First-principles data

[r²SCAN on r²SCAN+rVV10 geometries] In2O3(111) (bixbyite, clean surface), surface In atom (bonded to 5 O, and to Cl of the adsorbate; 0.8 Å below the adsorbate-free surface's top heavy atom; one of 2 alike) beside reacted SiCl4 (split into Cl3Si (on O) and Cl (on In)), adsorption density 0.56 nm⁻² (remark: other products may be lower): Bader charge of In (ground state) = 1.90 e, Bader charge of In (with the core hole, counting its charge) = 2.31 e, range of the initial-state In 3d5/2 shifts over the like atoms (highest less lowest) = 0.24 eV
[r2SCAN] cubic InP (F-43m), complex formed by Se on the P site and a P antisite on the In site, charge +1, atom: In with 3 P at 2.52 to 2.55 Å and 1 Se at 2.62 Å, 2.6 Å from the defect: Bader charge of In (ground state) = 0.86 e, change in the Bader charge of In (from the perfect crystal) = 0.04 e